Within r²SCAN+rVV10 with HSE06 band edges, KCl(100) contacted by Sc3InN(100), lattice match 2 (remark: this method failed a lab check: a barrier's change between two metals on one substrate) is found to have an electron barrier of 1.06 eV and a hole barrier of 5.54 eV. Within r²SCAN+rVV10, orthorhombic Cd3TeS2 (Fdd2, No. 43) is found to have a volume of 27.9 Å³/atom. Zr3O(10-11) on a cubic ZnS(110) substrate was studied in r²SCAN+rVV10, where its shortest distance across equals 2.55 Å and its interface dipole equals -1.36 eV. Y2S3(10-1) contacted by HfSi(001) was studied in r²SCAN+rVV10 with HSE06 band edges (remark: this method failed a lab check: a barrier's change between two metals on one substrate), where its electron barrier equals 0.349 eV and its hole barrier equals 1.99 eV. a tetragonal ZrO2(100)/c-BN(110) junction was studied in r²SCAN+rVV10 with HSE06 band edges, where its valence offset (film less substrate) equals -1.67 eV and its conduction offset (film less substrate) equals -1.77 eV. Within r2SCAN, orthorhombic Ca3Hf2O7 (Cmc2_1, No. 36) is found to have a shear modulus of 79 GPa and a Young's modulus of 201 GPa. Within r²SCAN+rVV10, Ti(10-11) on a BaSnO3(110) substrate, lattice match 3 (remark: this method failed a lab check: work of separation) is found to have a work of separation of 4.71 J/m². Within r²SCAN+rVV10, NaF(100) on a Cs2S3(110) substrate is found to have a work of separation of 0.187 J/m², a shortest distance across of 2.82 Å and an interface dipole of 0.278 eV. a Sr2TiO4(001)/Cu3NbSe4(100) junction was studied in r²SCAN+rVV10 with HSE06 band edges, where its valence offset (film less substrate) equals -0.490 eV and its conduction offset (film less substrate) equals 0.896 eV. tetragonal ZrO2(001) on a tetragonal PbTiO3(100) substrate was studied in r²SCAN+rVV10, where its work of separation equals 1.41 J/m², its shortest distance across equals 1.92 Å and its interface dipole equals 0.806 eV. Within r²SCAN+rVV10 with HSE06 band edges, a SnS(100)/Si(111) junction is found to have a valence offset (film less substrate) of -0.287 eV and a conduction offset (film less substrate) of -0.174 eV. SrO(100) contacted by HfN(100) was studied in r²SCAN+rVV10 with HSE06 band edges (remark: this method failed a lab check: a barrier's change between two metals on one substrate), where its electron barrier equals -0.125 eV and its hole barrier equals 4.90 eV. a tetragonal HfO2(100)/hexagonal GaN(11-20) junction was studied in r²SCAN+rVV10 with HSE06 band edges, where its valence offset (film less substrate) equals -1.89 eV and its conduction offset (film less substrate) equals 1.22 eV. When the interface of GaN with HfO2 is measured, the valence band offset is 0.5 eV (GaN's edge is the higher, ALD HfO2, XPS) and the conduction band offset is 1 eV (HfO2's edge is the higher, plasma-enhanced ALD film, in situ XPS/UPS). Within r²SCAN+rVV10, Fm-3m VN(100) on Pm-3m NbO(100) is found to have a work of separation of 4.66 J/m², a shortest distance across of 2.06 Å and a contact potential of 0.306 eV. Within r2SCAN, tetragonal NiZnAl2 (P4_2/mnm, No. 136) is found to have an energy of formation of -0.34 eV/atom. Within r²SCAN+rVV10 with HSE06 band edges, K2Se(111) contacted by LaPt2(111) (remark: this method failed a lab check: a barrier's change between two metals on one substrate) is found to have an electron barrier of 0.0328 eV and a hole barrier of 2.93 eV. Within a learned potential, on a structure that the potential relaxed and DFT didn't, orthorhombic W4Ni5P3 (Amm2, No. 38) is found to have a volume by a learned potential, on a structure that it relaxed and DFT didn't of 12.02 Å³ per atom, a formation energy by a learned potential, on a structure that it relaxed and DFT didn't of -0.194 eV per atom and an energy above rivals by a learned potential, on a structure that it relaxed and DFT didn't of 176 meV per atom. Within r²SCAN+rVV10, HfSiO4(110) on an AgAlTe2(110) substrate is found to have a work of separation of 0.587 J/m², a shortest distance across of 1.80 Å and an interface dipole of -0.193 eV. HfOs on amorphous ZrO2 was studied in r2SCAN (remark: a learned potential made the glass), where its work function of the parted electrode equals 3.66 eV and its unrelaxed work of separation equals 4.32 J/m². Ti3Al(0001) on a MgO(100) substrate, lattice match 2 was studied in r²SCAN+rVV10, where its shortest distance across equals 2.11 Å and its interface dipole equals 2.45 eV. P42/mnm MgF2(110) on F-43m CdSe(110) was studied in r²SCAN+rVV10 with HSE06 band edges, where its valence offset (film less substrate) equals -5.17 eV and its conduction offset (film less substrate) equals 3.07 eV. Within r2SCAN, Cd in contact with InAs(100) is found to have an interface energy of 0.403 J/m². Zr6CuSn2 (Cmcm) was studied in r²SCAN+rVV10, where its shear modulus equals 49 GPa and its Young's modulus equals 128 GPa. KCl(100) on a Zn2SnO4(001) [spinel (100)] substrate was studied in r²SCAN+rVV10, where its work of separation equals 0.739 J/m², its shortest distance across equals 2.36 Å and its interface dipole equals -0.782 eV.